DFT results

Q: What does HSE06 give for neutral ruthenium on the gallium site in tetragonal Ti5Ru4Ga [P4/mmm] (pure-element reservoirs, 40-atom supercell) (remark: doubtful: it includes the strain energy of another functional's geometry)?
A: The formation energy is -1.49 eV.

Q: What does PBEsol+D3(BJ) give for neutral phosphorus on the gallium site in orthorhombic GaAl3PAs3 [Pmm2] (pure-element reservoirs, 32-atom supercell) (remark: doubtful: it includes the strain energy of another functional's geometry)?
A: The formation energy is 2.43 eV.

Task: estimate the SevenNet-l3i5 (machine-learned potential) result for neutral zirconium on the zinc site in cubic ZrMoZn4 [F-43m] (pure-element reservoirs, 24-atom supercell).
Answer: formation energy 1.57 eV

Q: What does r2SCAN+SOC give for neutral antimony on the indium site (site 2 of 3) in tetragonal In5AlSb6 [P-4m2] (pure-element reservoirs, 24-atom supercell) (remark: doubtful: it includes the strain energy of another functional's geometry)?
A: The formation energy is 1.83 eV.

Task: estimate the PET-OMat-S (machine-learned potential) result for neutral hydrogen in an interstitial position in monoclinic YC [C2/m] (carbon-rich, 24 atoms/cell).
Answer: formation energy -0.88 eV

Q: What does PET-OMAD-S (machine-learned potential) give for a neutral vacant lanthanum site in tetragonal CaLa2Bi9 [P4/mmm] (pure-element reservoirs, 24-atom supercell) (remark: doubtful: it relaxed to a cell whose proportions differ from the given one's by over 8%)?
A: The formation energy is 2.14 eV.

Task: estimate the MACE-MPA-0 (machine-learned potential) result for a neutral H interstitial in Cs2ThBr5I [I4mm] (36-atom cell, from the pure elements).
Answer: formation energy 2.25 eV

Task: estimate the PBEsol result for a neutral vacant magnesium site (site 3 of 3) in orthorhombic Mg2ZnO3 [Cmmm] (pure-element reservoirs, 48-atom supercell).
Answer: formation energy 7.30 eV

Q: What does SevenNet-l3i5 (machine-learned potential) give for a neutral vacant tantalum site in trigonal Sr3Ta2TiO9 [P-3m1] (pure-element reservoirs, 30-atom supercell)?
A: The formation energy is 4.27 eV.

Task: estimate the r2SCAN+SOC result for neutral aluminum on the scandium site in monoclinic Sc2GaAlN4 [C2/m] (pure-element reservoirs, 32-atom supercell).
Answer: formation energy 1.73 eV

Q: What does MACE-MPA-0+D3(BJ) (machine-learned potential) give for a neutral vacant oxygen site (next to 1 Al) in rhombohedral Y3AlO6 [R-3] (pure-element reservoirs, 40-atom supercell)?
A: The formation energy is 6.33 eV.

Q: What does PET-OMat-S (machine-learned potential) give for a neutral C interstitial in Fe3Pt4Ni5 [P-4m2] (48-atom cell, from the pure elements)?
A: The formation energy is 1.17 eV.

Q: What does r2SCAN+SOC give for neutral hydrogen in an interstitial position in trigonal Hf5ZrC3N3 [P3m1] (pure-element reservoirs, 36-atom supercell) (remark: doubtful: it includes the strain energy of another functional's geometry)?
A: The formation energy is 1.26 eV.

Q: What does SevenNet-0 (machine-learned potential) give for a neutral vacant oxygen site in hexagonal Ti2AlO [P63/mmc] (pure-element reservoirs, 32-atom supercell)?
A: The formation energy is 5.11 eV.

Q: What does LDA give for a neutral Se vacancy (site 2 of 4) in Na2B2Se7 [P-1] (44-atom cell, from the pure elements) (remark: doubtful: it includes the strain energy of another functional's geometry)?
A: The formation energy is 0.83 eV.

Task: estimate the PBEsol result for a neutral Sn vacancy in Pd2CuSn [P4/mmm] (32-atom cell, from the pure elements).
Answer: formation energy 2.00 eV